Calculated properties

formula	space group	theory	remark	B/G	longitudinal acoustic velocity [km/s]	transverse elastic wave velocity v$_t$ [km/s]	average elastic wave velocity v$_m$ [km/s]	Θ$_D$ [K]	κ$_{ph}$,min [W/(m K)]
orthorhombic Mg$_2$GaSbN$_4$	Pmn2$_1$	r²SCAN	-	1.92	7.12	3.95	4.39	559	1.5
Y6As2P3Te	C2/m	r²SCAN	metallic, and in good metals electrons carry most of the heat	1.44	5.62	3.38	3.73	383	0.82